Simulation summary

Q: What does r2SCAN give for Sr3Ge4Si2 (space group C2/m, #12)?
A: The Si-site V_zz is 3.01 ×10²¹ V/m² and the asymmetry parameter of the electric field gradient at Si is 0.19.

Q: What does r2SCAN give for Ni7ZnSb2 (space group I4/mmm, #139)?
A: The stiffness matrix element C11 is 172 GPa, the stiffness matrix element C12 is 131 GPa, the stiffness matrix element C13 is 141 GPa, the stiffness matrix element C33 is 228 GPa, the stiffness matrix element C44 is 83.0 GPa and the stiffness matrix element C66 is 88.0 GPa.

Task: estimate the HSE06 result for Cu2GeSeS2 (space group Imm2, #44).
Answer: calculated minimum direct band gap 0.69 eV, calculated E_g (with SOC) 0.69 eV and calculated direct gap E_g,dir with spin-orbit coupling included 0.69 eV

Q: What does r2SCAN give for Co2ZnGa (space group P4/mmm, #123)?
A: The average volume per atom is 12 Å³/atom.

Task: estimate the r2SCAN result for RuSn4 (space group I4/mmm, #139).
Answer: Im ε_inter at ħω = 3 eV 24 and Im ε_inter at ħω = 5 eV 7.5

Task: estimate the r2SCAN+U+rVV10 result for RbBa2MnCl8 (space group P-1).
Answer: formation enthalpy -2.2 eV per atom

Q: What does r2SCAN give for Ba2MgAu3Zn4 (space group P-4m2, #115)?
A: The bare Drude plasma energy is 4.62 eV, the smallest principal Drude plasma energy ħω_p is 3.36 eV, the energy of the lowest-lying plasmon is 7.43 eV, the negative of the ratio of the real to the imaginary part of the permittivity at 633 nm is 0.89, the solar absorptivity of the opaque material is 31 % and the T_lum (film thickness 10 nm) is 35 %.

Q: What does r2SCAN give for Ag5AuZn6 (space group Cmmm, #65)?
A: The ε_1 at 633 nm is -11 and the ε″(633 nm) is 4.9.